Cd₂Zn₂Se₂TeS (P3m1); r2SCAN0; computed VBM–CBM gap: 2.40 eV
MnCoPdNi (Pmm2), (001)-plane biaxial strain: -3%; LDA; net magnetization: 0.63 μB/atom